Mn₃Ge (space group Pm3̄m, no. 221); PBEsol+DMFT; largest long-lived d-shell local moment in the paramagnetic state: 1.917 μB; highest instantaneous on-site magnetic moment of the d electrons: 2.609 μB
HfCaN₂ (space group Pmmn, no. 59); DD-r²SCANH; theoretical minimum direct energy gap: 3.170 eV
Au4In4TeSe7 (space group Pm); PBEsol; E_form: -0.29 eV atom⁻¹
Au₂Ag₅ (space group C2/m, no. 12), -2% biaxial strain in the (100) plane; PBEsol; DOS near EF (about ±0.2 eV): 0.262 states/eV per atom; strain energy: 6.624 meV/atom; mean in-plane stress σ∥ (positive = tensile): -3.053 GPa
Pb7SnS6Se2 (space group C2/m), -1% biaxial strain in the (100) plane; PET-OMAD-S (machine-learned potential); mean atomic volume: 25.9 Å³ per atom
C8H6I4 (space group P-1); EV93; theoretical minimum direct energy gap: 2.673 eV
rhombohedral NbKO₃, -4.5% biaxial strain in the (11-20) plane, other dimensions held; HSE06; me*: 0.42 mₑ
PbNi₂Y (space group P6₃/mmc, no. 194); PET-OMat-S (machine-learned potential); frequency of the lowest Γ-point optical mode (negative values denote imaginary frequencies): 72.51 cm-1
BiPt₈Sc₂ (space group P4/mmm, no. 123); SevenNet-l3i5 (machine-learned potential) (remark: without LO-TO splitting); highest-frequency Γ mode without LO–TO splitting: 245 cm-1
ordered NbS₀.₅Se₀.₅Te (space group P3m1, no. 156), P3m1 order with 20% unlike pairs; HSE06; theoretical VBM–CBM gap: 0.00 eV
ordered Ca₀.₅Ba₀.₅PTe₁.₅Se₁.₅ (space group P1, no. 1); HSE06+D3; theoretical minimum direct energy gap: 2.052 eV
AlMn₂ (space group I4/mmm, no. 139), +1% biaxial strain in the (110) plane; PBEsol; DOS near EF (about ±0.2 eV): 0.876 states/eV per atom; average band velocity magnitude at EF: 2.175 10⁵ m/s; strain energy: 3.019 meV/atom; mean in-plane stress σ∥ (positive = tensile): 4.259 GPa
Dy2FeRu3Si4 (space group C222); MACE-MPA-0 (machine-learned potential); modulus of rigidity (Hill average): 67.22 GPa; Hill-averaged Young's modulus: 172.6 GPa; Poisson's ratio νH in the Hill approximation: 0.284; longitudinal acoustic velocity (polycrystalline average): 5.262 km/s; transverse acoustic velocity vT in polycrystalline form: 2.890 km/s; elastic Debye temperature θD: 377.3 K
ordered GaTeCl₀.₅Br₀.₅ (space group P1, no. 1), Cm order; r²SCAN+D3(BJ); unit-cell parameter a: 4.069 Å; lattice parameter b: 6.291 Å; lattice parameter c: 7.783 Å; density ρ: 4.411 g/cm3; nearest-neighbor distance averaged over all atoms: 2.370 Å
AuAg₂Pd₄ (space group Immm, no. 71); LDA; DOS near EF (about ±0.2 eV): 0.917 states/eV per atom
Ni4Au5 (space group I4/mmm); mBEEF (remark: doubtful: it includes the strain energy of another functional's geometry); E_form: 0.06 eV atom⁻¹